| formula | symmetry | system | functional | remark | result |
|---|---|---|---|---|---|
| Sn | R-3m | - | HISS+SOC | - | density of states within about 0.2 eV of the Fermi level 0.483 states/eV per atom; mean Fermi velocity 13.67 10⁵ m/s |
| Cr4N3 | I4/mmm | - | LDA | doubtful | density of states within about 0.2 eV of the Fermi level 1.143 states/eV per atom; spin polarisation near the Fermi level 14.94 %; largest spin moment on one atom 1.995 μB |
| C15 ZrCo2 | - | - | GGA-PBEsol | - | density of states within about 0.2 eV of the Fermi level 1.238 states/eV per atom |
| Np2Rh2In | P4/mbm | - | PBEsol+SOC | - | density of states within about 0.2 eV of the Fermi level 2.240 states/eV per atom; largest spin moment on one atom 2.809 μB; largest orbital moment on one atom, in size 2.688 μB |
| Ta2Cr3Fe | R-3m | - | AM05 | - | density of states within about 0.2 eV of the Fermi level 1.309 states/eV per atom; spin polarisation near the Fermi level 21.86 %; largest spin moment on one atom 1.261 μB |
| NiV2Si2 | P4/mbm | - | GGA-PBEsol | - | density of states within about 0.2 eV of the Fermi level 0.851 states/eV per atom |
| SnZn4Se5 | I4/mmm | pressurized to 15 GPa | HSE06 | - | density of states within about 0.2 eV of the Fermi level 0.150 states/eV per atom |
| Fe5Co2Ni | Cmm2 | +1% strain applied along the [100] axis | SOGGA | - | density of states within about 0.2 eV of the Fermi level 1.140 states/eV per atom; spin polarisation near the Fermi level -34.93 %; largest spin moment on one atom 2.410 μB |
| In7Te | Fm-3m | +1.5% uniaxial strain along [110], other dimensions held | HSE06 | doubtful: the k-mesh, or the interpolation on it, may be too coarse | density of states within about 0.2 eV of the Fermi level 0.393 states/eV per atom; energy relative to the unstrained cell 0.548 meV/atom; uniaxial stress, positive in tension 0.491 GPa |
| LaNi4Pb | Cmmm | - | SOGGA | - | density of states within about 0.2 eV of the Fermi level 0.835 states/eV per atom |
| rock-salt GaTe | Fm-3m | - | PBEsol+SOC | - | density of states within about 0.2 eV of the Fermi level 0.383 states/eV per atom |
| CrMoCN | P3m1 | biaxial ε_∥ = -2%, (0001) plane | WC | - | density of states within about 0.2 eV of the Fermi level 0.461 states/eV per atom; mean Fermi velocity 4.432 10⁵ m/s |
| PbSnBeSe3 | I4mm | - | GGA-PBEsol | - | density of states within about 0.2 eV of the Fermi level 0.103 states/eV per atom |
| In4NPSb2 | R3m | -1.5% biaxial strain in the (0001) plane | GGA-PBEsol | - | density of states within about 0.2 eV of the Fermi level 0.200 states/eV per atom; energy relative to the unstrained cell 3.691 meV/atom; mean in-plane stress, positive in tension -1.365 GPa |
| LiO3 | Imm2 | +1.2% shear strain between [010] and [100] | GGA-PBEsol | - | density of states within about 0.2 eV of the Fermi level 0.189 states/eV per atom; mean Fermi velocity 3.525 10⁵ m/s; energy relative to the unstrained cell 0.128 meV/atom; shear stress 0.368 GPa |
| PtCuAsO | P4/nmm | - | GGA-PBEsol | doubtful | density of states within about 0.2 eV of the Fermi level 0.475 states/eV per atom |
| Ti4HfSiN2 | P-6m2 | - | HSE12s | - | density of states within about 0.2 eV of the Fermi level 0.503 states/eV per atom |
| Pt5Cu | P-62m | - | MN12-L | - | density of states within about 0.2 eV of the Fermi level 1.487 states/eV per atom |
| rock-salt VN | Fm-3m | at 12 GPa | rSCAN | - | density of states within about 0.2 eV of the Fermi level 0.764 states/eV per atom; mean Fermi velocity 4.679 10⁵ m/s |
| Lu2C | P-3m1 | - | MS2 | - | density of states within about 0.2 eV of the Fermi level 0.702 states/eV per atom; mean Fermi velocity 2.402 10⁵ m/s |
| HfZrTaS6 | P3m1 | at 1 GPa | TASK | - | density of states within about 0.2 eV of the Fermi level 0.256 states/eV per atom |
| W4Fe5Ge | P4/mmm | - | TPSS | - | density of states within about 0.2 eV of the Fermi level 0.749 states/eV per atom; spin polarisation near the Fermi level 60.61 %; largest spin moment on one atom 1.852 μB |
| Zr2Al3Ni | R-3m | using the Zr2Fe3Ni cell parameters | rVV10 | - | density of states within about 0.2 eV of the Fermi level 0.919 states/eV per atom |
| Ba2Pb2Sb2O | I4/mmm | - | N12 | - | density of states within about 0.2 eV of the Fermi level 0.187 states/eV per atom |
| NiRhCu3 | Imm2 | using the CoNiCu3 cell parameters | r²SCAN | - | density of states within about 0.2 eV of the Fermi level 0.860 states/eV per atom |
| InGaAs2 | R-3m | biaxial ε_∥ = +1.5%, (11-20) plane | r²SCAN | - | density of states within about 0.2 eV of the Fermi level 0.534 states/eV per atom; mean Fermi velocity 7.428 10⁵ m/s; energy relative to the unstrained cell 3.174 meV/atom; mean in-plane stress, positive in tension 1.657 GPa |
| Au5Zn | P-62m | - | r2SCAN+D4 | - | density of states within about 0.2 eV of the Fermi level 0.266 states/eV per atom |
| SrRu2Ga5 | Immm | +4.5% shear deformation between [010] and [100] | HISS | - | density of states within about 0.2 eV of the Fermi level 0.396 states/eV per atom; energy relative to the unstrained cell 5.711 meV/atom; shear stress 2.169 GPa |
| Co3Ni | P-6m2 | +1% biaxial strain in the (0001) plane | WC | - | density of states within about 0.2 eV of the Fermi level 0.985 states/eV per atom; mean Fermi velocity 2.982 10⁵ m/s; spin polarisation near the Fermi level -68.06 %; largest spin moment on one atom 1.690 μB |
| Ru2CoPt4Cu | P4/mmm | - | r2SCAN-L | - | density of states within about 0.2 eV of the Fermi level 0.973 states/eV per atom; spin polarisation near the Fermi level -18.02 %; largest spin moment on one atom 1.983 μB |
| Co4Ni4N | I4/mmm | +1.2% strain applied along the [001] axis | rev-vdW-DF2 | - | density of states within about 0.2 eV of the Fermi level 1.450 states/eV per atom; spin polarisation near the Fermi level -60.76 %; largest spin moment on one atom 1.192 μB |
| IrNiAg3Pt2 | Cm | using the IrNiCu2Ag3 cell parameters | HSE12 | - | density of states within about 0.2 eV of the Fermi level 0.325 states/eV per atom; spin polarisation near the Fermi level -19.93 %; largest spin moment on one atom 0.958 μB |